Simulation summary

Calculations on HfGa2Al3 in P-4m2 with r2SCAN yield an unscreened plasma frequency of 4.88 eV, a root-mean-square Fermi velocity of 7.52 ×10⁵ m/s, a figure of merit ρ_0λ of 18.2 ×10⁻¹⁶ Ω m², a lowest Drude plasma frequency of 4.06 eV, a plasma frequency along the direction where it is highest of 5.25 eV and a best-axis ρλ of 16.0 ×10⁻¹⁶ Ω m².

With r2SCAN, we obtain for Zr3FeCo8 in R3m, no. 160 an elastic modulus c11 of 284 GPa, an elastic modulus c12 of 130 GPa, an elastic modulus c13 of 107 GPa, an elastic modulus c33 of 302 GPa, an elastic modulus c44 of 59.7 GPa and an elastic modulus c14 of -25.0 GPa.